Calculated properties

formula & symmetry & system & theory & substitution energy E$_{sub}$ [eV] \\
\hline
SnNbS$_{3}$Se & No. 8 & N$_\text{S}$ (site 5 of 6), 1 out of 18 & rVV10 & 1.46 \\